Computed values

| formula | symmetry | theory | result |
|---|---|---|---|
| SiO2 | P212121 | r2SCAN | avg. Bader vol. (Si) 2.7 Å3; avg. Bader vol. (O) 19.0 Å3 |
| ZnAl2Cl8 | C2/m | r²SCAN+rVV10 | Vzz at the Zn nucleus 2.99 ×10²¹ V/m²; Zn quadrupolar asymmetry parameter ηQ 0.25; abs(CQ) for Zn 8.83 MHz; position of the highest-frequency peak in the zinc NQR spectrum 2.62 MHz; Vzz at the Al nucleus -1.78 ×10²¹ V/m²; Al quadrupolar asymmetry parameter ηQ 0.64 |
| RbCr3S3 | P6_3/m | HSE06 | computed Eg 1.9 eV |
| YCoRhSi2 | I-4m2 | r2SCAN | bulk modulus B0 160 GPa |